DFT results

crystal, space group, functional, density ρ [g/cm³], energy relative to competing phases [meV atom⁻¹], cohesive energy per atom [eV atom⁻¹]
CoMg2Se3, No. 164, r2SCAN+rVV10, 4.94, 93, 3.78